First-principles data

formula; symmetry; method; remark; result
B2O3 (boron oxide); I-43d; r²SCAN; -; "electronic part of the relative permittivity (ε_el) 2.93; lowest optical phonon frequency 233 cm-1; highest zone-centre phonon wavenumber with the longitudinal-optical (LO) correction 1416 cm-1; Reststrahlen band width (Re ε < 0) within 770–1250 cm⁻¹ 210 cm-1"
NaLiNb2O6; Pc; r²SCAN; without LO-TO splitting; highest phonon wavenumber at q = 0 (without LO–TO splitting) 906 cm-1